At the r2SCAN+rVV10 level, fcc YH2 shows a net spin moment of 0.0 Bohr magnetons per atom.